Computed values

first transition state in the aqueous cleavage of the Si-O bond of Si(NH2)(OH)2-OSiH3 (a cluster model of silicon oxynitride) by HF2⁻, 3 further explicit waters, etchant at 1 mol/L, associative path; at this point: Si-F forms
functional: B3LYP-D4/C-PCM
r(Si–O_leaving): 1.640 Å
imaginary-mode frequency ν$_i$ (magnitude): 176 cm^-1
bond-forming Si–F distance: 2.312 Å
angle of the bond being formed to the leaving-group bond: 172 degrees